First-principles data

1. interstitial O near the interface of SiO2 on Si(110), 5.7 Å into the amorphous SiO2 from interface 2, bonded to 1 H + 1 O at charge 0, bonded to 1 H + 1 Si at charge -2: HISS (remark: one site in one model; shallow levels aren't counted; the defect moves or rebonds away from this site) ground-state charge state in the p-type limit (E_F at the Si VBM) 0.00 e, thermodynamically stable charge state for E_F at the Si CBM -2 e